nonpolar layered hexagonal AlN in which the layers are held flat and boron substitutes for 25% of the cations by filling neighboring basal layers in sequence (Al₃₆B₁₂N₄₈ supercell, zero stress) was studied in r²SCAN+rVV10, where its V per cation equals 18.84 Å3 and its lattice constant ratio (c/a) equals 1.246. Within rev-vdW-DF2//r²SCAN+rVV10, the reaction O-H* + HfCl4 → O-HfCl3* + HCl at a full inhibitor layer of butylphosphonic acid (bound by BuPO3H2 + OH* → PC4H10O3* + H2O; 3.4 per nm²) on amorphous TiO₂ surface bearing 4.1 OH groups per nm² (in-plane cell area 1.46 nm²) (remark: not checked against measurements; a surface atom is drawn up, over an unknown barrier; from a constrained structure, not a true saddle; one patch of a glass that a learned potential made) is found to have a transition-state level, with the zero of energy at the separated reactants of 1.74 eV, an activation barrier from the adsorbed state of 3.03 eV and an increase in TS energy caused by the inhibitor, relative to the uninhibited surface, each at its best site of 2.91 eV.